DFT results

DD-PBE0 on HSE06 geometries gives a vanadium substitutional on titanium in rutile TiO2 (charge 0, spin 1/2, about C2v symmetry, nucleus: Ti with 6 O at 1.94 to 1.98 Å, 3.58 Å from the atom with the most spin, mean of 4 alike) (remark: its structure isn't quite that of the measured centre) a local spin population from Voronoi analysis of 0.008 electrons.

r2SCAN on HSE06 geometries predicts that the complex formed by a tantalum substitutional on zirconium and a germanium substitutional on zirconium (Ta_Zr–Ge_Zr) in baddeleyite (ZrO2) (charge 0, spin 1/2, about C1 symmetry, nucleus: Ta with 7 O at 1.96 to 2.25 Å, part of the defect, 3.89 Å from the atom with the most spin) (remark: this charge is never the stable one) has a local spin population from Voronoi analysis of 0.009 electrons.

PBEsol on HSE06 geometries predicts that the complex formed by a tungsten substitutional on hafnium and a lanthanum substitutional on hafnium (W_Hf–La_Hf) in ordered Hf0.5Zr0.5O2 (space group Pc, monoclinic) (polar orthorhombic phase, Hf and Zr in alternate (001) planes, charge -1, spin 1, about C1 symmetry, nucleus: W with 7 O at 2.02 to 2.19 Å, part of the defect and with the most spin) has a local spin population from Voronoi analysis of 1.369 electrons.

PBEsol on HSE06 geometries predicts that a rhenium substitutional on silicon (Re_Si) in β-Si3N4 (charge 0, spin 1/2, about Cs symmetry, nucleus: Re with 5 N at 1.89 to 2.58 Å, part of the defect and with the most spin) has a local spin population from Voronoi analysis of 0.635 electrons.